[HSE03] RbAgF2 (R-3m), (10-10) surface, 4.7 Å film: calculated band gap Eg = 3.26 eV
[LDA] tetragonal HfPt2Au(110) surface (P4/mmm, tetragonal), 12.2 Å film: calculated band gap Eg = 0.00 eV
[HISS] tetragonal Sr3CaS4(110) surface (P4/mmm, tetragonal), 14.7 Å film: calculated band gap Eg = 3.95 eV
[HSE] tetragonal Sc2RuSn(110) surface (P4/mmm, tetragonal), 6.8 Å film: calculated band gap Eg = 0.00 eV